Computed values

[PET-OMat-S (machine-learned potential)] Rh6Pt (C2/m), +0.8% uniaxial strain along [010]: E(ε) − E(0) = 0.784 meV atom⁻¹, axial stress under uniaxial loading (tensile positive) = 2.189 GPa
[MACE-MPA-0 (machine-learned potential)] Ta4Ga3Al (Pmm2, orthorhombic), uniaxial [001] strain of +1.5%: E(ε) − E(0) = 1.887 meV atom⁻¹, axial stress under uniaxial loading (tensile positive) = 2.388 GPa
[SOGGA11] Cd3Hg2S3Te2 (I-4m2, tetragonal), uniaxial [001] strain of -1.2%: E(ε) − E(0) = 0.525 meV atom⁻¹, axial stress under uniaxial loading (tensile positive) = -0.327 GPa
[SCAN+rVV10] rhombohedral graphite (C) (R-3m, rhombohedral), uniaxial [1-100] strain of +1.2%: E(ε) − E(0) = 4.107 meV atom⁻¹, axial stress under uniaxial loading (tensile positive) = 12.61 GPa
[MACE-MPA-0 (machine-learned potential)] BaCaTaNbO6 (F-43m), +1% uniaxial strain along [001]: E(ε) − E(0) = 1.185 meV atom⁻¹, axial stress under uniaxial loading (tensile positive) = 2.741 GPa
[r2SCAN] alpha-WO3 (P4/nmm, tetragonal), strained +1.5% in shear between [001] and [100]: E(ε) − E(0) = 0.645 meV atom⁻¹, shear stress τ = 0.933 GPa
[SG4] In3Ga4Sb4As3 (R3m, rhombohedral), (0001) biaxial strain, ε = +2.4%: E(ε) − E(0) = 9.991 meV atom⁻¹, average in-plane stress (σxx + σyy)/2 (tensile > 0) = 2.313 GPa
[PBEsol] scheelite-type CaMoO4, (001) biaxial strain, ε = +1%: E(ε) − E(0) = 1.081 meV atom⁻¹, average in-plane stress (σxx + σyy)/2 (tensile > 0) = 1.605 GPa
[SevenNet-l3i5+D3(BJ) (machine-learned potential)] SrSb4O6Br2 (I4/mmm, tetragonal), (001) biaxial strain, ε = +1.5%: E(ε) − E(0) = 3.702 meV atom⁻¹, average in-plane stress (σxx + σyy)/2 (tensile > 0) = 2.214 GPa
[rVV10] BTe3O3F15 (P63/m, hexagonal), (0001) biaxial strain, ε = +3%: E(ε) − E(0) = 3.188 meV atom⁻¹, average in-plane stress (σxx + σyy)/2 (tensile > 0) = 1.008 GPa
[PET-MAD-S 1.6 (machine-learned potential)] Ge2SeTe, sheet, -1.5% uniaxial strain along a shortest lattice vector (remark: doubtful: it relaxed to a cell whose proportions differ from the given one's by over 8%): E(ε) − E(0) = 0.410 meV atom⁻¹, σ2D (uniaxial, tensile positive) = -0.270 N/m
[r2SCAN] La3LuSc2O9 (P3m1), -3% biaxial strain in the (0001) plane, other dimensions held: E(ε) − E(0) = 32.83 meV atom⁻¹, average in-plane stress (σxx + σyy)/2 (tensile > 0) = -12.77 GPa
[PET-OMat-S (machine-learned potential)] LaY2Co2B2O3 (I4/mmm, tetragonal), (001) biaxial strain, ε = +1%: E(ε) − E(0) = 2.138 meV atom⁻¹, average in-plane stress (σxx + σyy)/2 (tensile > 0) = 2.687 GPa
[MACE-MPA-0 (machine-learned potential)] Hf4PtPd (P4/mmm, tetragonal), (001) biaxial strain, ε = -0.75%: E(ε) − E(0) = 0.956 meV atom⁻¹, average in-plane stress (σxx + σyy)/2 (tensile > 0) = -1.011 GPa
[PBEsol] CrCu2ZnN (P4/mmm), -1.5% biaxial strain in the (001) plane: E(ε) − E(0) = 4.816 meV atom⁻¹, average in-plane stress (σxx + σyy)/2 (tensile > 0) = -4.686 GPa
[PBEsol] 413 MAX phase Ti4AlN3, (0001) biaxial strain, ε = -2.4%: E(ε) − E(0) = 19.69 meV atom⁻¹, average in-plane stress (σxx + σyy)/2 (tensile > 0) = -12.54 GPa